Computed values

crystal, symmetry, theory, lattice parameter along the a axis [Å], D_calc [g cm⁻³], mean nearest-neighbour (NN) spacing [Å]
Sn6SiO8, F-43m, HSE06, 10.37, 5.166, 1.937